First-principles data

compound & space group & method & shear modulus [GPa] & Young's modulus [GPa] \\
\hline
Ti2Zn3Al3 & #47 & r2SCAN & 86 & 208 \\
InOBr & I4/m & r2SCAN+rVV10 & 19 & 51 \\
Bi3Pt3O11 & #201 & r2SCAN & 64 & 170 \\
K7Pd6(Se2)3(BF4)Se6 & #160 & r2SCAN & 12 & 32 \\